AlMn$_{2}$Si (space group I4/mmm), (100) face, 7.5 Å thick | GGA-PBEsol | total magnetic moment per atom: 1.19 μB per atom
CaCs$_{2}$I$_{2}$Cl$_{2}$ (space group I4/mmm) | HSE | formation energy per atom: -2.01 eV per atom
Zn$_{2}$AgAu$_{2}$Sr (space group P$\bar{3}$m1), (10$\bar{1}$0) face, 7.7 Å thick | r²SCAN+SOC | average DOS within approximately ±0.2 eV of the Fermi level: 0.353 states/eV per atom
Ti$_{3}$NbO$_{8}$ (space group Pmm2), neutral point defect v$_{Ti}$ (site 2 of 3), 24-site supercell, all Δμ = 0 relative to the elemental phases | r²SCAN+SOC (remark: doubtful: a missing or small moment may come from starting with too little spin, or none) | energy of formation: 11.91 eV
InCdLiSe$_{3}$ (space group Cm) | MACE-MPA-0 (machine-learned potential) | formation energy per atom: -0.80 eV per atom
Fe$_{3}$Y$_{2}$Si (space group P6$_{3}$/mmc), (10$\bar{1}$0) face, 13.2 Å thick | GGA-PBEsol | mean NN distance: 2.580 Å | vertical distance between the film's topmost and bottommost nuclei: 12.10 Å | shortest interatomic distance d$_{min}$: 2.338 Å
Ga$_{2}$RhLi (space group Fm$\bar{3}$m), neutral point defect v$_{Rh}$, 64-site supercell | r²SCAN | average DOS within approximately ±0.4 eV of the Fermi level: 0.332 states/eV per atom
NiZrB$_{4}$ (space group Cmmm), point defect Pt$_{Ni}$, on 1 of 4 sublattice sites | r²SCAN+rVV10 | average DOS within approximately ±0.4 eV of the Fermi level: 0.280 states/eV per atom